Computed values

Q: What does r2SCAN+rVV10 give for (La_Hf, V_O) defect pair at the 180° domain wall parallel to (010) in the polar orthorhombic Pca2₁ phase of Hf0.5Zr0.5O2 (with the tetragonal pattern reversed and the polar layers in register, which is locally Pbca, cations ordered in planes that alternate along c, charge +1, defect at (0, 0, 0) and (-0.25, -0.25, -0.25) of the non-polar parent's cell, 3-fold O site, one defect per 53 Å² of wall)?
A: The minimum bond length at La in the minimum-energy configuration at the domain wall is 2.32 Å, the Bader charge of La at its most stable site at the domain wall is 2.15 e, the d_min(La) in the preferred domain is 2.32 Å and the Bader charge on La in the energetically favoured domain is 2.15 e.

Q: What does r2SCAN+rVV10 give for (La_Hf, V_O) defect pair at the 180° domain wall parallel to (010) in the polar orthorhombic Pca2₁ phase of HfO2 (with the tetragonal pattern kept and the polar layers in register, charge +1, defect at (0, 0, 0) and (-0.25, -0.25, -0.25) of the non-polar parent's cell, 3-fold O site, one defect per 53 Å² of wall) (remark: the defect changes its form as the wall passes)?
A: The d_min(La) in the preferred domain is 2.19 Å and the Bader charge on La in the energetically favoured domain is 2.11 e.